DFT results

DFT (r2SCAN) predicts that an extra Ga atom in organosilicate glass (SiCOH) with one methyl group to three Si (charge +2 e, most stable site in each amorphous cell, cell-averaged) (remark: this method missed its lab check; the glass is a bond-switching model) has a NN distance around Ga of 2.01 Å.

DFT-PBEsol predicts that Ga on Ir's site at the 1/2⟨110⟩ 60° dislocation in iridium (Ir) (Fm-3m) (dislocation with b = 1/2⟨110⟩ lying along ⟨110⟩ in the (111) slip plane, defect–image distance 8.1 Å along the line) has a d<sub>NN</sub>(Ga) in the bulk of 2.7 Å and a net charge on the gallium atom from Löwdin population analysis, in the bulk of -0.76 e.

DFT (r2SCAN) gives interstitial Ga in amorphous SiBCN containing 8% H (charge 0 e, most stable site in each amorphous cell, cell-averaged) (remark: this method missed its lab check; the glass is a bond-switching model; the guest binds to a flaw of the glass in some cells) a NN distance around Ga of 1.94 Å.

DFT (r2SCAN) gives Ga on Al's site at the threading mixed (a+c) dislocation in aluminum nitride (AlN) (P6<sub>3</sub>mc) (b = 1/3⟨11-23⟩, line direction [0001], slip plane (1-100), lowest-energy core found, one defect every 10.0 Å along the line) a distance between gallium and its closest atom in the bulk, charge 0 of 1.94 Å, a q_Löwdin(Ga), bulk, defect charge 0 of 0.85 e and a ΔV<sub>rel</sub> (bulk, q = 0) of 1.9 Å³.